| compound | symmetry | theory | plasma frequency [eV] | rms Fermi velocity [×10⁵ m/s] | resistivity times mean free path [×10⁻¹⁶ Ω m²] | lowest plasma frequency [eV] | highest plasma frequency [eV] | resistivity times mean free path along best axis [×10⁻¹⁶ Ω m²] |
|---|---|---|---|---|---|---|---|---|
| tetragonal LaAuIn6 | No. 123 | r²SCAN | 4.03 | 7.50 | 24.8 | 3.10 | 4.42 | 21.2 |
| monoclinic Cu3Ag | No. 15 | r²SCAN | 8.27 | 11.0 | 8.20 | 7.81 | 8.59 | 7.65 |
| hexagonal CaNi2Zn9 | No. 191 | r²SCAN | 5.00 | 5.91 | 12.9 | 4.87 | 5.24 | 9.97 |
| Ba2SbAs2 | P4/mbm | r2SCAN+rVV10 | 2.52 | 3.60 | 29.3 | 2.19 | 2.67 | 27.4 |
| orthorhombic Ba3InGe | No. 69 | r²SCAN | 2.17 | 3.59 | 41.3 | 1.63 | 2.96 | 25.8 |
| rhombohedral Y3NbAl8 | No. 160 | r²SCAN | 2.33 | 3.18 | 30.1 | 1.89 | 2.52 | 25.5 |
| monoclinic Sc8NiSn2 | No. 12 | r²SCAN | 1.83 | 1.81 | 28.6 | 1.71 | 2.05 | 22.9 |
| Sc8CP3Se3 | R-3m | r²SCAN | 2.90 | 3.32 | 21.5 | 2.18 | 3.21 | 17.9 |